First-principles data

1. zinc germanium nitride (ZnGeN₂) (R3̄m, no. 166), (101̄0)-oriented surface, 5.1 Å film: GGA-PBEsol electron work function 5.36 eV
2. cubic barium stannate (Pm3̄m, no. 221): GGA-PBE calculated VBM–CBM gap 0.44 eV [expt.: band gap = 2.99 eV (cubic perovskite, single crystal, 298 K, indirect, melt-grown, undoped, optical absorption)]
3. InGa₂Al₂N₅ (Cm, no. 8): GGA-PBEsol Ga–neighbour distance averaged over the 4 closest atoms 1.957 Å, In–neighbour distance averaged over the 4 closest atoms 2.130 Å
4. Ba₂ZrSnO₆ (Fm3̄m, no. 225): r²SCAN ΔE_f -3.06 eV/atom
5. KHg₂ (Imma, no. 74), (110)-oriented surface, 9.0 Å film: revPBE electron work function 1.23 eV
6. BN (F-43m), (110) surface, 6.4 Å film: GGA-PBEsol (remark: doubtful: it includes the strain energy of another functional's geometry) specific surface energy 3.16 J m⁻²
7. SnGe3TeSe3 (Pm): rVV10 cell parameter a 4.578 Å, length of lattice vector b 4.096 Å, lattice constant c 11.59 Å, density ρ 5.359 g/cm³, mean nearest-neighbour distance 2.666 Å, Te–neighbour distance averaged over the 3 closest atoms 2.824 Å
8. Ni₂GaBi (Pmc2₁, no. 26): SevenNet-l3i5 (machine-learned potential) bulk modulus K 87 GPa